Simulation summary

Within RPBE at r2SCAN's lattice, Y on Hf's site next to interstitial H in HfO2 in Pca21 (charge 0, C1 symmetry) is found to have a length of the defect's H-O bond of 0.979 Å and a H···O distance from the defect H atom to the nearest acceptor it points toward of 1.936 Å.
The recoil ejection of Cl from the surface of initially clean Al(110) with 2.2 Cl atoms added per nm² (momentum imparted along the outward normal to the topmost atom, Cl, held to the surface by 1 Cl-Al bond, 0.90 nm² surface cell at 0 K) was studied in PBEsol on r2SCAN geometries (remark: the same calculation in r2SCAN missed its lab check on differences between elements' cohesive energies), where its frozen-geometry removal energy E_rem of neutral Cl equals 3.94 eV.
a single Ir interstitial in H-free a-SiOC containing 9% C (charge state q = 0, arithmetic mean over cells) was studied in DFT-r2SCAN (remark: the glass is a bond-switching model), where its Q_Bader(Ir) at the initial minimum of the migration path equals -0.60 e, its M_tot at the migration IS equals 1 Bohr magnetons, its distance between Ir and the closest neighboring atom in the initial configuration for migration equals 1.96 Å and its lattice strain energy of the amorphous network before the migration jump equals 4.58 eV.
Within RPBE//r2SCAN+rVV10, the reaction H* + H* → H2(g) (recombinative desorption) at two bonded surface atoms (In-H and Sb-H) on otherwise clean InSb(110) surface (1.80 nm² supercell) (remark: not checked against measurements) is found to have a reaction energy including product desorption of -0.58 eV, a reaction energy to the adsorbed products, before desorption of -0.54 eV and an energy required to desorb the gaseous product of -0.04 eV.
SiH3N(CH3)2* → N(CH3)2* + SiH3* on Br-precovered, Si-terminated Mo3Si(110) (7.4 Br/nm²) (supercell area of 1.35 nm²) was studied in r2SCAN+rVV10//rev-vdW-DF2 (remark: the same calculation in rev-vdW-DF2 missed its lab check on clean surfaces' barriers; it binds differently on the clean surface), where its ΔΔE_TS (covered − clean, each vs. gas phase) equals 3.65 eV.
Within DFT-r2SCAN, Na on W's site in W2C in P-31m (rich limits set by the pure elements or spontaneous vacancies, ignoring other compounds) (remark: not checked against measurements) is found to have a solution energy of Na under W-rich conditions, relative to bulk Na of 1.58 eV and a solution energy of Na under C-rich conditions, relative to bulk Na of 1.54 eV.
Within DFT-HSE06, Hg on Si's site in beta-Si3N4 in P63/m (charge +1, spin 3/2, about C1 symmetry, nucleus: N with 2 Si at 1.71 Å and 1 Hg at 2.15 Å, 3.19 Å from the atom with the most spin) (remark: the ground state is unsure) is found to have a p-orbital spin population in the atom's PAW sphere of 0.418 electrons.
boron interstitial in the subsurface region of Cu(100) (1.7 B atoms/nm², lowest-energy site within 2.15 Å below the surface) was studied in BEEF-vdW on rescaled rev-vdW-DF2 geometries (remark: the same calculation in rev-vdW-DF2 missed its lab check on pure metals; a host atom moved far off its site; metastable, as a structure with a displaced host atom lies lower), where its energy change on absorbing one boron atom from BH3 gas, leaving 3/2 H2 in the gas phase (negative if energy is released) equals 0.52 eV and its relative energy vs. surface B equals 0.28 eV.